## CuGaW2O8 (space group C2/c)
r2SCAN shifted to the HSE06 gap results
refractive index in the long-wavelength limit: 2.68
high-frequency dielectric constant: 7.16
RI at 589 nm: 3.31
long-wavelength Δn: 0.270
birefringence (λ = 589 nm): 0.363
photon energy hν at the 1 per micron onset of direct absorption: 1.91 eV

## K$_2$LiNpS$_4$ (space group P2/m)
r2SCAN shifted to the HSE06 gap results
theoretical onset energy in excess of the band gap E$_g$: 0.21 eV
photon energy hν at the 10 per micron onset of direct absorption: 2.13 eV
α$_{direct}$ at λ = 589 nm: 2.6 per μm
limiting efficiency of a 0.5-micrometre-thick solar cell based on the direct absorption spectrum: 21.4 %

## Ag$_3$SCl (space group P2$_1$)
HSE06 hybrid DFT results
theoretical direct band gap: 1.64 eV
theoretical band-gap energy (incl. SOC): 1.34 eV

## Zn$_3$InAlSe$_6$ (space group R3)
r2SCAN+rVV10 shifted to the HSE06 gap results
theoretical onset energy in excess of the band gap E$_g$: 0.13 eV
photon energy hν at the 10 per micron onset of direct absorption: 3.67 eV
α$_{direct}$ at λ = 589 nm: 0.00 per μm
limiting efficiency of a 0.5-micrometre-thick solar cell based on the direct absorption spectrum: 13.1 %

## Mg$_2$NiSn (space group P6$_3$/mmc)
r2SCAN meta-GGA results
reflectance (λ = 450 nm): 62 %
reflectance (λ = 550 nm): 55 %
reflectance (λ = 633 nm): 57 %
reflectance (λ = 650 nm): 57 %

## Ca$_2$IrZn (space group Amm2)
r2SCAN meta-GGA results
real permittivity ε′ at 633 nm: -5.7
optical dielectric constant (imaginary part, 633 nm): 15

## BaInBi (space group P3m1)
r2SCAN+rVV10 results
theoretical band gap: 0.54 eV

## BaSr$_2$OsO$_6$(O$_2$) (space group P2/m)
HSE06 hybrid DFT results
theoretical band gap: 1.16 eV

## Ba$_5$Re$_3$O$_{15}$Br (space group P6$_3$cm)
r2SCAN shifted to the HSE06 gap results
refractive index in the long-wavelength limit: 2.02
high-frequency dielectric constant: 4.08
RI at 589 nm: 2.08
long-wavelength Δn: 0.069
birefringence (λ = 589 nm): 0.083
V$_d$: 24

## Li4NiRuO6 (space group C2)
r2SCAN+U results
band gap pressure coefficient: 3.1 meV/GPa
theoretical V(dE_g/dV): -0.34 eV
theoretical direct-gap volume deformation potential a$_V$: -0.23 eV
volume dependence of the magnetic moment, ∂ln m/∂ln V: 0.28
bulk modulus of elasticity: 112 GPa

## ZrTaAlC (space group P-6m2)
r2SCAN meta-GGA results
real permittivity ε′ at 633 nm: 4.7
optical dielectric constant (imaginary part, 633 nm): 15

## Rb$_3$LiPu$_2$S$_6$ (space group C2/m)
r2SCAN+rVV10 results
width of the fully spin-polarized energy window below the VBM: 0.78 eV
opposite-spin conduction band edge above the CBM: 1.30 eV